PBEsol+U run on BaCuAuP4 (space group Fdd2, no. 43) (remark: doubtful: it includes the strain energy of another functional's geometry) finished: energy of mixing from BaAu2P4 and BaCu2P4 in the Fddd structure = -2.780 meV/atom
LDA run on Ba2CuAu3P8 (space group C2, no. 5) (remark: doubtful: it includes the strain energy of another functional's geometry) finished: energy of mixing from BaAu2P4 and BaCu2P4 in the Fddd structure = 2.447 meV/atom